hexagonal lanthanum oxide in P-3m1, O-site N complexed with La-site Y, charge 0, spin 1/2, on the O site with 6 La at a mean 2.73 Å, about Cs symmetry, nucleus: La with 6 O at 2.36 to 2.76 Å and 1 N at 2.77 Å, 2.77 Å from the atom with the most spin, mean of 2 alike by DD-PBE0 on HSE06 geometries (remark: the isotropic part lacks core polarization) → isotropic ¹³⁹La hyperfine coupling a 10.7 MHz, axial ¹³⁹La hyperfine coupling b (A∥ = a + 2b) 11.3 MHz